Calculated properties

We ran r²SCAN molecular dynamics on the recoil ejection of MgCl from the surface of (100) surface of MgO, initially bare, where 0.7 O per nm² are each replaced by 2 Cl (kick along the outward normal to the group MgCl as a whole with ligands that it shared with its neighbours, which has 4 Mg-O and 3 Cl-Mg bonds to the surface and whose Mg lies 2.45 Å below the highest atom, 1.41 nm² cell at 0 K, one trajectory after a recoil of 15.18 eV) and found that its spin magnetic moment within the atom-centered spheres of the MgCl at 68.51 fs into the trajectory is 0.00 μB, its spin magnetic moment within the atom-centered spheres of the MgCl at 85.85 fs into the trajectory is 0.00 μB, its spin magnetic moment within the atom-centered spheres of the MgCl at 106.07 fs into the trajectory is 0.00 μB and its spin magnetic moment within the atom-centered spheres of the MgCl at 135.38 fs into the trajectory is 0.14 μB.